Calculated properties

rev-vdW-DF2 run on LiSc2Ga2 in P4/mbm, (100) surface, 6.9 Å film (remark: doubtful: it includes the strain energy of another functional's geometry) finished: surface energy = 1.50 J/m²
r2SCAN run on rhombohedral PdNi in R-3m, no. 166 finished: net magnetic moment = 0.57 μB per atom
r2SCAN run on trigonal Ta3Nb5N8 in P3m1, no. 156, carbon dopant on a nitrogen site (site 7 of 8), x_C = 12.5% finished: density of states within about 0.4 eV of the Fermi level = 0.206 states/eV per atom
PBEsol run on Ta2O5 in Cmmm, (010) surface, 19.7 Å film finished: electron affinity = 4.80 eV [experimental value: Ta2O5 (phase not stated): electron affinity = 3.3 eV]
PBEsol run on cubic sodium thiophosphate(001), 17.3 Å thick film finished: mean distance to the nearest neighbour = 2.343 Å, distance between the film's outermost nuclei = 16.37 Å, shortest distance between two atoms = 2.045 Å
PBE run on monoclinic Ru2GaP(100) in P21, no. 4, 14.1 Å thick film finished: work function = 4.59 eV
PBE run on tetragonal Ta2W2Mo in I4mm, no. 107 finished: bulk modulus = 255 GPa
LDA run on In5GaTe3Se3, sheet (remark: doubtful: it includes the strain energy of another functional's geometry) finished: formation energy = -0.32 eV per atom